Calculated properties

## cubic Ca2ZnH6 (calcium zinc hydride) [Fm-3m, no. 225], start: r²SCAN
G0W0 from r2SCAN results
difference between the direct and fundamental band gaps (G0W0 from r2SCAN): 0.00 eV

## orthorhombic ZrSnS3 (zirconium tin sulfide) [Pnma, no. 62], start: r²SCAN
G0W0 from r2SCAN results
difference between the direct and fundamental band gaps (G0W0 from r2SCAN): 0.00 eV

## cubic Ba2MgMoO6 (barium magnesium molybdenum oxide) [Fm-3m, no. 225]
G0W0 from r2SCAN results
difference between the direct and fundamental band gaps (G0W0 from r2SCAN): 0.06 eV